ωB97X-D3(BJ) run on gaseous PH2SiCl3 finished: net dipole moment = 1.39 D
ωB97X-D3(BJ) run on the gas-phase protolysis Zn(C2H5)2 + (CH3)3CNH2 → Zn((CH3)3CNH)(C2H5) + C2H6 finished: length of the first reactant's zinc–carbon bond undergoing reaction = 1.96 Å, Zn–C Mayer bond order in the first reactant (reacting bond) = 0.97, net charge on the Zn atom in reactant 1 by Hirshfeld partitioning = 0.48 e, length of the reacting H–N bond in the second reactant = 1.02 Å, Mayer bond index for the H-N bond that reacts in the second reactant = 0.99
r2SCAN on r2SCAN+rVV10 geometries run on low-cristobalite SiO2 (101) facet terminated by single silanols at 4.9/nm², adsorbed product of the step O-Hf(NEtMe)3* + HCOOH → O-Hf(NEtMe)2(O2CH)* + HNEtMe (earlier: Hf(NEtMe)4 binds at O-H and loses NEtMe as HNEtMe), coverage 0.61 × 10¹⁴ cm⁻² (remark: the product may have lower forms) finished: E_vac(with adsorbate) − E_vac(without adsorbate) = -0.60 eV
HSE06 on r2SCAN geometries run on amorphous In-Ga oxide (In:Ga = 2:1), O atom (neighbours Ga at 1.92 Å (which has 4 O), In at 2.23 Å (6 O), In at 2.27 Å (5 O), In at 2.40 Å (6 O); 2.77 Å from the defect) at an O vacancy holding one H (charge +1; as H on metal; the missing O was bonded to 1 In and 2 Ga; nearest metals Ga at 1.9 Å, Ga at 2.5 Å, In at 2.6 Å, In at 2.9 Å and Ga at 3.6 Å) (remark: such values missed their lab check; a learned potential made the glass; the sign means little, as η is near 1) finished: ¹⁷O quadrupolar coupling constant C_Q = -3.10 MHz, η (EFG) = 0.93
detailed balance with unit sticking on rev-vdW-DF2 run on AlH2(Me-amd) adsorbed on Al/Cu-terminated η2-CuAl(001) (axes b < c < a), Me-amd: N,N'-dimethylacetamidinate (remark: this method missed its lab check on binding energies) finished: base-10 logarithm of the desorption rate constant in s⁻¹ at 200 °C = -3.6, base-10 logarithm of the desorption rate constant in s⁻¹ at 300 °C = 0.7, base-10 logarithm of the desorption rate constant in s⁻¹ at 400 °C = 3.7
harmonic transition-state theory on r2SCAN+rVV10//rev-vdW-DF2 run on HCHO* → CH2* + O* on Ru(0001) with 1.3 2,4-dimethylpentadienyl ligands per nm² preadsorbed, 1.59 nm² cell, dmpd: 2,4-dimethylpentadienyl (remark: the same calculation in rev-vdW-DF2 missed its lab check on clean surfaces' barriers; any barrier to entering the layer is left out) finished: log10 of the reactive uptake coefficient at 300 °C, excluding site blocking by the layer = -0.1
r2SCAN+rVV10 run on pristine molybdenum (110) substrate, surface Mo atom (bonded to 10 Mo, and to Mo of the adsorbate; level with the adsorbate-free surface's top heavy atom) beside intact adsorbed Mo(NMe2)4, coverage 0.89 × 10¹⁴ cm⁻² (remark: partly dissociated, with a bond stretched by over 18%) finished: shortest Mo–Mo bond length = 2.67 Å, longest Mo–Mo bond length = 3.20 Å, Mo–Mo(adsorbate) bond length = 2.58 Å
r²SCAN run on SiC [F-43m], in tension along [210], other stresses relaxed finished: lateral strain ε_lat parallel to [001] at 30% axial extension = -11.4 %, lateral strain ε_lat parallel to [001] at 32.5% axial extension = -12.7 %, lateral strain ε_lat parallel to [001] at 35% axial extension = -13.8 %